Simulation summary

A surface Ti atom (bonded to F and 4 O, and to O of the adsorbate; 1.8 Å below the adsorbate-free surface's top heavy atom) beside reacted MoO2Cl2 (turned into Cl2FMoO2 (with F from the slab, on F and Ti)) on fluorinated anatase TiO₂(101) slab with F densities of 5.2 nm⁻² (terminal) and 5.2 nm⁻² (bridging) (surface coverage 0.86 nm⁻²) was studied in r²SCAN on r²SCAN+rVV10 geometries (remark: other products may be lower), where its Bader charge of Ti (ground state) equals 2.36 e.